First-principles data

Within r2SCAN, iron aluminum carbide (Fe$_8$Al$_4$C) [No. 25] is found to have a Drude plasma energy ħΩ_p of 2.47 eV, a square root of the mean-square Fermi velocity of 2.38 ×10⁵ m/s, an electrical resistivity times electron MFP of 21.8 ×10⁻¹⁶ Ω m², a min. plasma freq. of 0.98 eV, a max. plasma freq. of 2.96 eV and a figure of merit ρλ along the optimal transport axis of 15.0 ×10⁻¹⁶ Ω m². Within r2SCAN+U, scandium indium chromium fluoride (ScInCrF$_6$) [No. 5] is found to have a 3d-projected electron count per Cr site in the occupied bands of 4.3, a mean energy of the filled chromium 3d states measured from the valence band edge of -1.49 eV, a 2p-projected electron count per F site in the occupied bands of 5.6 and a mean energy of the filled fluorine 2p states measured from the valence band edge of -5.76 eV.